Calculated properties

According to MEAM (force field), 3C-carborundum (-0.5% uniaxial strain along [001]) has an energy relative to the unstrained cell of 0.256 meV/atom and a uniaxial stress, positive in tension of -1.580 GPa.
At the PBE+D3(BJ) level, MgNaAs (No. 129) (+1.2% biaxial strain in the (001) plane) shows an energy relative to the unstrained cell of 1.919 meV/atom and a mean in-plane stress, positive in tension of 0.947 GPa.
At the MACE-MPA-0 (machine-learned potential) level, AlGaMn2Ge2 (No. 99) (-2.4% biaxial strain in the (110) plane, other dimensions held) shows an energy relative to the unstrained cell of 16.13 meV/atom and a mean in-plane stress, positive in tension of -7.997 GPa.
According to r²SCAN, ordered InAs0.5P0.5 (No. 115) (-1.2% biaxial strain in the (001) plane) has an energy relative to the unstrained cell of 2.150 meV/atom and a mean in-plane stress, positive in tension of -1.073 GPa.
According to rev-vdW-DF2, 1T-stannic selenide (+5.4% shear strain between [1-100] and [0001]) has an energy relative to the unstrained cell of 2.025 meV/atom and a shear stress of 0.421 GPa.
At the revPBE+D3(BJ) level, β-tritin tetranitride (-3% biaxial strain in the (0001) plane, other dimensions held) shows an energy relative to the unstrained cell of 23.59 meV/atom and a mean in-plane stress, positive in tension of -7.964 GPa.
At the PBE level, KH2PO3S (No. 8) (+3% biaxial strain in the (100) plane, other dimensions held) shows an energy relative to the unstrained cell of 3.458 meV/atom and a mean in-plane stress, positive in tension of 1.092 GPa.
According to GFN1-xTB (tight binding), VTi4CN4 (No. 160) (-0.5% uniaxial strain along [0001]) has an energy relative to the unstrained cell of 0.101 meV/atom and a uniaxial stress, positive in tension of -1.444 GPa.
At the PBE+D3(BJ) level, MgCaNH (No. 109) (-1.5% biaxial strain in the (100) plane) shows an energy relative to the unstrained cell of 3.251 meV/atom and a mean in-plane stress, positive in tension of -2.627 GPa.
According to SevenNet-l3i5 (machine-learned potential), Cd6S3Se2Te (No. 156) (-1.5% biaxial strain in the (0001) plane) has an energy relative to the unstrained cell of 3.115 meV/atom and a mean in-plane stress, positive in tension of -1.157 GPa.
According to PET-OMat-S (machine-learned potential), Ti2NBr (P-6m2) (+2% biaxial strain in the (0001) plane) has an energy relative to the unstrained cell of 10.85 meV/atom and a mean in-plane stress, positive in tension of 6.048 GPa.
At the PET-OMat-S (machine-learned potential) level, Hg6SeTe5 (P3m1) (+2.4% shear strain between [1-100] and [0001]) shows an energy relative to the unstrained cell of 0.801 meV/atom and a shear stress of 0.307 GPa.
At the MACE-MPA-0 (machine-learned potential) level, Al8Cu3Rh (No. 5) (+2.4% biaxial strain in the (001) plane, other dimensions held) shows an energy relative to the unstrained cell of 13.57 meV/atom and a mean in-plane stress, positive in tension of 5.604 GPa.
At the PBEsol level, In2AlGaO6 (Cm) (-4.5% biaxial strain in the (100) plane, other dimensions held) shows an energy relative to the unstrained cell of 62.38 meV/atom and a mean in-plane stress, positive in tension of -19.08 GPa.
According to MACE-MPA-0 (machine-learned potential), tetragonal potassium hexabromostannate(IV) (+1.2% biaxial strain in the (001) plane) has an energy relative to the unstrained cell of 0.465 meV/atom and a mean in-plane stress, positive in tension of 0.168 GPa.
According to PBE, SiO2 (P6222) (+0.5% uniaxial strain along [0001]) has an energy relative to the unstrained cell of 0.101 meV/atom and a uniaxial stress, positive in tension of 0.494 GPa.
According to LDA, VNbTiN3 (No. 44) (+4.5% biaxial strain in the (100) plane, other dimensions held) (remark: doubtful) has an energy relative to the unstrained cell of 83.62 meV/atom.
At the PBE level, phi-AgIn2 (I4/mcm) (+3.6% biaxial strain in the (100) plane) (remark: doubtful) shows an energy relative to the unstrained cell of 12.05 meV/atom.
At the PET-MAD-S 1.6 (machine-learned potential) level, PbSnNi3S2 (No. 166) (+2% biaxial strain in the (0001) plane) shows an energy relative to the unstrained cell of 3.368 meV/atom and a mean in-plane stress, positive in tension of 1.554 GPa.
At the PBEsol level, SnTiBa2O6 (No. 38) (+0.8% uniaxial strain along [001]) shows an energy relative to the unstrained cell of 0.437 meV/atom and a uniaxial stress, positive in tension of 1.523 GPa.
According to PBE, β-platinic oxide (No. 58) (-1.2% biaxial strain in the (001) plane) has an energy relative to the unstrained cell of 3.924 meV/atom and a mean in-plane stress, positive in tension of -4.434 GPa.
According to PET-OMat-S+D3(BJ) (machine-learned potential), olivine-type magnesium thioaluminate (+2.25% biaxial strain in the (010) plane) has an energy relative to the unstrained cell of 8.640 meV/atom and a mean in-plane stress, positive in tension of 3.211 GPa.
According to MACE-MPA-0 (machine-learned potential), manganese monotelluride (No. 194) (+2.4% biaxial strain in the (0001) plane) has an energy relative to the unstrained cell of 5.977 meV/atom and a mean in-plane stress, positive in tension of 1.644 GPa.
According to rigid-ion Morse (force field), ordered Ge0.75Si0.25O2 (No. 148) (+2.4% biaxial strain in the (0001) plane, other dimensions held) has an energy relative to the unstrained cell of 20.28 meV/atom and a mean in-plane stress, positive in tension of 14.60 GPa.
According to PET-OMat-S (machine-learned potential), ordered GaP0.875Sb0.125 (No. 8) (+1.5% uniaxial strain along [010]) has an energy relative to the unstrained cell of 1.685 meV/atom and a uniaxial stress, positive in tension of 1.613 GPa.
According to Stillinger-Weber (force field), Zn3Cd2S3Se2 (No. 160) (+1.5% uniaxial strain along [0001]) has an energy relative to the unstrained cell of 1.686 meV/atom and a uniaxial stress, positive in tension of 1.571 GPa.
At the SevenNet-0 (machine-learned potential) level, SnZrPb2O6 (No. 25) (+1.5% uniaxial strain along [100]) shows an energy relative to the unstrained cell of 1.921 meV/atom and a uniaxial stress, positive in tension of 2.761 GPa.
According to PBE, ordered Si0.5Ge0.25Sn0.25 (No. 115) (-0.8% uniaxial strain along [110]) has an energy relative to the unstrained cell of 0.454 meV/atom and a uniaxial stress, positive in tension of -0.682 GPa.
According to PET-OMat-S (machine-learned potential), ordered AlP0.5As0.5 (No. 160) (+3% biaxial strain in the (0001) plane, other dimensions held) has an energy relative to the unstrained cell of 21.57 meV/atom and a mean in-plane stress, positive in tension of 4.870 GPa.
According to PET-OMat-S (machine-learned potential), Pt2PdTe3 (No. 36) (+2% biaxial strain in the (001) plane, other dimensions held) has an energy relative to the unstrained cell of 10.69 meV/atom and a mean in-plane stress, positive in tension of 3.599 GPa.
According to PBEsol, ordered Cd0.5Zn0.5Te (No. 156) (-1.5% uniaxial strain along [11-20]) has an energy relative to the unstrained cell of 1.154 meV/atom and a uniaxial stress, positive in tension of -0.757 GPa.
According to SevenNet-l3i5 (machine-learned potential), Zn4PdPt3 (No. 25) (+0.75% biaxial strain in the (001) plane) has an energy relative to the unstrained cell of 0.477 meV/atom and a mean in-plane stress, positive in tension of 0.676 GPa.